G0W0@r2SCAN (with r2SCAN's spin-orbit coupling added) run on AcInSeS (space group I-4m2) finished: calculated G0W0+SOC direct band gap = 1.32 eV, calculated difference between the direct and fundamental band gaps (G0W0+SOC) = 0.32 eV